Simulation summary

Compound & System & Method & Remark & Thermochemical threshold energy at 0 K [eV] \\
\hline
the gas-phase dissociative ionization e⁻ + SiH2FCl → SiHFCl⁺ + H + 2 e⁻ & - & ωB97M-V//ωB97X-D3(BJ) & not checked against measurements & 11.92 \\
gas-phase dissociative electron attachment e⁻ + Hf(MeCp)2Me(OMe) → Hf(MeCp)2(OMe) + CH3⁻ & - & PBE0-D3(BJ)//ωB97X-D3(BJ) & not checked against measurements & 2.76 \\
dissociative electron attachment to gas-phase NHBr giving NBr⁻ (a weakly bound complex of fragments) + H & - & CCSD(T)//ωB97X-D3(BJ) & not checked against measurements & 2.08 \\
electron-impact ion-pair formation from gas-phase BHCl giving BH⁺ and Cl⁻ & - & B2GP-PLYP-D3(BJ)//ωB97X-D3(BJ) & not checked against measurements & 10.51 \\
gas-phase dissociative attachment (e + IrH(PF3) → PF3 + IrH⁻) & - & ωB97M-V//ωB97X-D3(BJ) & not checked against measurements; includes a large, rough spin-orbit shift & 0.89 \\
electron-impact ion-pair formation from gas-phase BF3(NH3) giving BF2(NH3)⁺ and F⁻ & - & CCSD(T)//ωB97X-D3(BJ) & not checked against measurements; a structure keeps a stray imaginary mode & 9.39 \\
gas-phase ion-pair formation e⁻ + P(OEt)2 → P(OEt)⁻ + OEt⁺ (rearranged) + e⁻ & - & PBE0-D3(BJ)//ωB97X-D3(BJ) & not checked against measurements & 9.19 \\
gas-phase dissociative electron attachment e⁻ + WCpH → WCp⁻ + H & - & PBE0-D3(BJ)//ωB97X-D3(BJ) & not checked against measurements; a ground state's spin is unsure & 2.75 \\
dissociative attachment process e + SiCl(OH) → Cl⁻ + Si(OH) in the gas phase & - & PBE0-D3(BJ)//ωB97X-D3(BJ) & not checked against measurements & 1.07 \\
gas-phase reaction e + MoF6 → MoF5 + F⁺ + 2e & - & r2SCAN-D4//ωB97X-D3(BJ) & not checked against measurements & 21.69 \\
gas-phase dissociative ionization e⁻ + SbCl2(OMe) → SbCl2 + OCH3⁺ (rearranged) + 2 e⁻ & - & ωB97M-V//ωB97X-D3(BJ) & not checked against measurements & 10.23 \\
the gas-phase dissociative electron attachment e⁻ + TeH(NEtMe) → Te(NEtMe) + H⁻ & - & r2SCAN-D4//ωB97X-D3(BJ) & not checked against measurements & 1.73 \\
gas-phase dissociative ionization e⁻ + 1-C4H8 → CH3CHCHCH2⁺ + H + 2 e⁻ & parent molecule: 1-butene & r2SCAN-D4//ωB97X-D3(BJ) & - & 10.76 \\
gas-phase dissociative ionization e⁻ + PhOMe → C7H7O (SMILES [CH2]Oc1ccccc1) + H⁺ + 2 e⁻ & parent molecule: anisole & CCSD(T)//ωB97X-D3(BJ) & - & 17.75 \\
electron-impact ion-pair formation from gas-phase SnCl2I2 giving SnClI2⁺ and Cl⁻ & - & r2SCAN-D4//ωB97X-D3(BJ) & not checked against measurements & 7.82 \\
electron-impact cracking of GaH2I gas to GaHI⁺ + H + 2e⁻ & - & B2GP-PLYP-D3(BJ)//ωB97X-D3(BJ) & not checked against measurements & 10.29 \\
gas-phase dissociative electron attachment e⁻ + ZrCl4(NMe3) → ZrCl4⁻ + NMe3 & - & r2SCAN-D4//ωB97X-D3(BJ) & not checked against measurements & -0.57 \\
the gas-phase dissociative electron attachment e⁻ + Ta(NMe2)2 → Ta(NMe2)⁻ + NMe2 & - & r2SCAN-D4//ωB97X-D3(BJ) & not checked against measurements & 3.48 \\
the gas-phase ion-pair formation e⁻ + AlF3(PMe3) → AlF3⁻ + PMe3⁺ + e⁻ & - & PBE0-D3(BJ)//ωB97X-D3(BJ) & not checked against measurements & 8.15 \\
gas-phase ion-pair formation e⁻ + AuMe(CO) → AuMe⁻ + CO⁺ + e⁻ & - & r2SCAN-D4//ωB97X-D3(BJ) & not checked against measurements & 14.86 \\
dissociative attachment process e + C3H6 → H⁻ + CH3CCH2 in the gas phase & parent molecule: propene & B2GP-PLYP-D3(BJ)//ωB97X-D3(BJ) & not checked against measurements & 3.99 \\
the gas-phase dissociative ionization e⁻ + Au(NH3) → Au + NH3⁺ + 2 e⁻ & - & CCSD(T)//ωB97X-D3(BJ) & not checked against measurements & 10.66 \\
the gas-phase dissociative ionization e⁻ + InCl2(NMe3) → InCl(NMe3) + Cl⁺ + 2 e⁻ & - & PBE0-D3(BJ)//ωB97X-D3(BJ) & not checked against measurements & 15.40 \\
gas-phase dissociative electron attachment e⁻ + PMe2Ph → PMePh⁻ + CH3 & - & PBE0-D3(BJ)//ωB97X-D3(BJ) & not checked against measurements & 1.66 \\
gas-phase ion-pair formation e⁻ + ZnMe(OtBu) → Zn(OtBu)⁺ + CH3⁻ + e⁻ & - & ωB97M-V//ωB97X-D3(BJ) & not checked against measurements & 11.22 \\
gas-phase dissociative electron attachment e⁻ + SnCp2 → SnCp + Cp⁻ & - & ωB97M-V//ωB97X-D3(BJ) & not checked against measurements & 0.94 \\
I⁺ + Zn + 2e⁻ channel in the electron ionization of gas-phase ZnI & - & PBE0-D3(BJ)//ωB97X-D3(BJ) & not checked against measurements & 11.57 \\
gas-phase electron-impact dissociative ionization Ti(SH) + e⁻ → Ti⁺ + SH + 2e⁻ & - & B2GP-PLYP-D3(BJ)//ωB97X-D3(BJ) & not checked against measurements & 9.86 \\
gas-phase dissociative electron attachment e⁻ + SiMe2(nPr) → SiMe(nPr)⁻ + CH3 & - & PBE0-D3(BJ)//ωB97X-D3(BJ) & not checked against measurements & 2.22 \\
gas-phase dissociative electron attachment e⁻ + In(CH2Ph)Cl2 → In(CH2Ph)Cl⁻ + Cl & - & PBE0-D3(BJ)//ωB97X-D3(BJ) & not checked against measurements & 1.38 \\
gas-phase dissociative electron attachment e⁻ + Cu(acac)(C2H4) → Cu(C2H4) + acac⁻ & acac: acetylacetonato & ωB97M-V//ωB97X-D3(BJ) & not checked against measurements & 1.97 \\
electron-impact cracking of SiHFI gas to SiHF⁺ + I + 2e⁻ & - & PBE0-D3(BJ)//ωB97X-D3(BJ) & not checked against measurements & 11.47 \\